First-principles data

Calculations on the complex of MoH2(O)2 with SiH3I formed when MoH(O)2I and SiH4 exchange ligands in the gas phase (singlet state) with ωB97X-D3(BJ) yield a Si-I internuclear distance for the bond formed in going from reactants to products of 2.46 Å and a Mayer bond order (MBO) of the Si–I bond created during the reaction of 1.00.